compound, space group, system, expt., method, remark, result
ZrTi2NbN4, "R3m, no. 160", "(11-20) surface, 7.7 Å film", -, MACE-MPA-0 (machine-learned potential), -, surface energy 2.17 J/m²
SnSi4, "Cm, no. 8", "aluminum-for-tin substitution (site 2 of 2), 1 in 6", -, PBEsol, -, lattice constant a 6.861 Å; lattice constant b 3.968 Å; lattice constant c 16.56 Å; mean distance from the doped site to its 4 nearest neighbours 2.418 Å; change in volume per atom -1.341 %
PdNb2S6, "C2/m, no. 12", "two-dimensional crystal, 2 layers", -, r2SCAN+rVV10, -, work function 5.77 eV
molybdenum mononitride, "P63/mmc, no. 194", -, -, PBE, -, density of states within about 0.4 eV of the Fermi level 0.428 states/eV per atom
SnSi, "Cmc21, no. 36", -, -, PET-MAD-S 1.6 (machine-learned potential), -, highest zone-centre vibration of the computed cell 339.9 cm⁻¹; energy of mixing from Si and Sn in the P63/mmc structure 159.1 meV/atom
ThCr2Si2-type LaCo2P2, -, "chlorine-for-phosphorus substitution, 10% Cl", -, PBEsol, -, lattice constant a 3.691 Å; lattice constant c 11.30 Å; mean distance from the doped site to its 4 nearest neighbours 2.424 Å; change in volume per atom 0.213 %
cuprous oxide, "Pn-3m, no. 224", -, "a = 4.27 Å (cubic, 300 K)", PBE, -, lattice constant a 4.299 Å
MgZnO2, "P-6m2, no. 187", "(11-20) surface, 7.0 Å film", "Mg0.5Zn0.5O (alloy): band gap 4.5 eV (film, metastable solid solution)", HSE06@PBE, -, calculated band gap 2.93 eV
HInO2, "Pmn21, no. 31", "neutral hydrogen self-interstitial, 32-atom cell, from the pure elements", -, SevenNet-l3i5+D3(BJ) (machine-learned potential), -, formation energy 0.62 eV
Mo3S4Se2, "Cm, no. 8", "two-dimensional crystal, 2 layers", -, LDA, doubtful, ionization energy 5.81 eV
Fe2CoNi, "Pmmm, no. 47", "(110) surface, 8.1 Å film", -, r2SCAN, -, magnetic moment 2.02 μB per atom
vacancy-ordered double perovskite cesium hexabromostannate, -, "(111) surface, 12.5 Å film", -, PBE+D3, doubtful: it includes the strain energy of another functional's geometry, surface energy 0.17 J/m²
NaInS2, "R-3m, no. 166", "(11-20) surface, 3.8 Å film", -, PBE, -, calculated smallest direct gap 2.623 eV
alpha-tungsten, -, "(110) surface, 13.5 Å film", "work function 5.22 eV (single crystal, (110) face, field emission)", PBE, -, work function 4.83 eV
magnesium chloride, "Pna21, no. 33", -, "MgCl2 (chloromagnesite, R-3m): formation enthalpy -2.2156 eV/atom", SevenNet-l3i5 (machine-learned potential), -, formation energy -1.82 eV per atom
alpha-PbO, P4/nmm, "neutral Li interstitial, 32-atom cell, Pb-rich", -, PET-OMat-S (machine-learned potential), doubtful: it includes the strain energy of another functional's geometry, formation energy -0.25 eV